Calculated properties

Ca3N2(11-20) in P-3m1, No. 164, 7.7 Å thick
functional: HSEsol
remark: doubtful: it includes the strain energy of another functional's geometry
surface energy σ: 1.1 J/m^2

BaAs3(010) in P21/c, No. 14, 3.9 Å thick
functional: r²SCAN
electron work function: 3.9 eV